Compound; Symmetry; Case; Method; Remark; Result
Pt; Fm-3m; self-supporting film (orientation (110), thickness 3.05 nm), 22 atomic layers, 300 K, current along [1-10]; r2SCAN on rescaled PBEsol geometries; not checked against measurements; "width-normalized ballistic conductance at ΔEF = -0.2 eV 70.8 G₀/nm; width-normalized ballistic conductance at ΔEF = -0.1 eV 75.2 G₀/nm; width-normalized ballistic conductance at ΔEF = +0.1 eV 63.6 G₀/nm; width-normalized ballistic conductance at ΔEF = +0.2 eV 53.8 G₀/nm"
MoP; P-6m2; self-supporting film (orientation (0001), thickness 0.8 nm), 5 atomic layers, both faces Mo-terminated, with 5.5 H atoms/nm² adsorbed in an ordered layer on the top face, 300 K, current along [1-100]; PBEsol on rescaled r2SCAN geometries; "not checked against measurements; functionals differ widely on its moments"; "ballistic conductance per unit width 8.82 G₀/nm; Sharvin conductance per unit cross section GSh/A 0.865 ×10¹⁵ S/m²; ratio of ballistic conductance per cross-sectional area to that of the bulk 1.40; (σ/τ)/(σ/τ)_bulk at equal constant τ 0.559; ballistic conductance normalised by that of the bare film for the same transport direction 0.827"
Al2Cu; I4/mcm; self-supporting film (orientation (110), thickness 0.99 nm), 9 atomic layers, both faces Al-terminated and cut 1.35 Å above the next Al layer, 300 K, current along [001]; RPBE on rescaled r2SCAN geometries; not checked against measurements; "ballistic conductance per unit width 11.7 G₀/nm; Sharvin conductance per unit cross section GSh/A 0.901 ×10¹⁵ S/m²; ratio of ballistic conductance per cross-sectional area to that of the bulk 0.798; (σ/τ)/(σ/τ)_bulk at equal constant τ 0.570"
MoSi2; I4/mmm; self-supporting film (orientation (110), thickness 1.81 nm), 8 atomic layers, with 5.6 N atoms/nm² adsorbed in an ordered layer on the top face, 300 K, current along [1-1-1]; r2SCAN; not checked against measurements; "width-normalized ballistic conductance at ΔEF = -0.2 eV 3.83 G₀/nm; width-normalized ballistic conductance at ΔEF = -0.1 eV 3.96 G₀/nm; width-normalized ballistic conductance at ΔEF = +0.1 eV 5.26 G₀/nm; width-normalized ballistic conductance at ΔEF = +0.2 eV 5.20 G₀/nm"
RuAl; Pm-3m; free-standing 2.95 nm thick (110) film, 14 atomic layers, with 7.9 H atoms/nm² adsorbed in an ordered layer on the top face, 300 K, current along [001]; RPBE on rescaled r2SCAN geometries; "not checked against measurements; a slightly lower magnetic state may exist"; "ballistic conductance per unit width 42.9 G₀/nm; Sharvin conductance per unit cross section GSh/A 1.11 ×10¹⁵ S/m²; ratio of ballistic conductance per cross-sectional area to that of the bulk 0.895; (σ/τ)/(σ/τ)_bulk at equal constant τ 0.755"
Ru; P63/mmc; self-supporting film (orientation (0001), thickness 2.99 nm), 14 atomic layers, with 7.9 N atoms/nm² adsorbed in an ordered layer on the top face, 300 K, current along [11-20]; PBEsol on rescaled r2SCAN geometries; not checked against measurements; "ballistic conductance per unit width 49.1 G₀/nm; Sharvin conductance per unit cross section GSh/A 1.28 ×10¹⁵ S/m²; ratio of ballistic conductance per cross-sectional area to that of the bulk 0.871; (σ/τ)/(σ/τ)_bulk at equal constant τ 0.654; ballistic conductance normalised by that of the bare film for the same transport direction 0.847"
NiSi2; Fm-3m; self-supporting film (orientation (111), thickness 1.24 nm), 12 atomic layers, both faces Si-terminated and cut 0.78 Å above the next Ni layer, 300 K, current along [1-21]; RPBE on rescaled r2SCAN geometries; not checked against measurements; "width-normalized ballistic conductance at ΔEF = -0.2 eV 6.71 G₀/nm; width-normalized ballistic conductance at ΔEF = -0.1 eV 7.38 G₀/nm; width-normalized ballistic conductance at ΔEF = +0.1 eV 9.85 G₀/nm; width-normalized ballistic conductance at ΔEF = +0.2 eV 10.0 G₀/nm"
Ir; Fm-3m; free-standing 0.27 nm thick (110) film, 2 atomic layers, 300 K, current along [1-10]; PBEsol + non-self-consistent spin-orbit coupling on rescaled r2SCAN geometries; not checked against measurements; "width-normalized ballistic conductance at ΔEF = -0.2 eV 5.30 G₀/nm; width-normalized ballistic conductance at ΔEF = -0.1 eV 5.82 G₀/nm; width-normalized ballistic conductance at ΔEF = +0.1 eV 6.57 G₀/nm; width-normalized ballistic conductance at ΔEF = +0.2 eV 6.76 G₀/nm"